DFT results

formula & space group & functional & remark & S$_{undoped}$(300 K) with DOS scattering [μV K⁻¹] & S$_{undoped}$(600 K) with DOS scattering [μV K⁻¹] & S$_{undoped}$(900 K) with DOS scattering [μV K⁻¹] \\
\hline
Cu$_{2}$CdSnTe$_{3}$Se & Cm, #8 & r2SCAN with spin–orbit coupling & The undoped crystal's own electrons and holes change the coefficient by 10 μV/K or more up to 10¹⁹ per cm³ at 300 K, up to 10²⁰ at 600 K and up to 10²⁰ at 900 K, and the second set's often at heavier doping and lower temperature too. Those values, of which some even have their sign reversed, hang on the gap, and on giving electrons and holes the same relaxation time. r2SCAN usually makes a gap too narrow. HSE06 gives these bands a gap of 0.51 eV & -119 & -103 & -84 \\